Simulation summary

formula & symmetry & method & density of states within about 0.2 eV of the Fermi level [states/eV per atom] \\
\hline
Y8Au & P-62m & DFT-HSE06 & 0.521 \\
molybdenum chromium gallium carbide (MoCrGaC) & No. 164 & AM05 & 0.773 \\